Computed values

Sc₂Pd₂Au [C2/c, monoclinic] by r²SCAN → plasma energy 3.24 eV, rms electron group velocity at E_F 3.81 ×10⁵ m/s, interconnect figure of merit ρλ 19.0 ×10⁻¹⁶ Ω m², smallest intraband plasma frequency 2.39 eV, largest principal plasma frequency 3.66 eV, electrical resistivity times electron mean free path (ρ·λ) for transport along the best axis 15.4 ×10⁻¹⁶ Ω m²
Pt9ZnAl2 [P4/mmm] by r²SCAN → plasma energy 5.27 eV, rms electron group velocity at E_F 4.62 ×10⁵ m/s, interconnect figure of merit ρλ 9.01 ×10⁻¹⁶ Ω m², smallest intraband plasma frequency 5.01 eV, largest principal plasma frequency 5.40 eV, electrical resistivity times electron mean free path (ρ·λ) for transport along the best axis 8.60 ×10⁻¹⁶ Ω m²
Co7Ni3 [Amm2] by r²SCAN → plasma energy 6.58 eV, rms electron group velocity at E_F 4.95 ×10⁵ m/s, interconnect figure of merit ρλ 7.69 ×10⁻¹⁶ Ω m², smallest intraband plasma frequency 6.47 eV, largest principal plasma frequency 6.69 eV, electrical resistivity times electron mean free path (ρ·λ) for transport along the best axis 7.10 ×10⁻¹⁶ Ω m²
GaAl₁₁ [P6/mmm, hexagonal] by r²SCAN → plasma energy 9.87 eV, rms electron group velocity at E_F 13.1 ×10⁵ m/s, interconnect figure of merit ρλ 6.88 ×10⁻¹⁶ Ω m², smallest intraband plasma frequency 9.73 eV, largest principal plasma frequency 9.93 eV, electrical resistivity times electron mean free path (ρ·λ) for transport along the best axis 6.81 ×10⁻¹⁶ Ω m²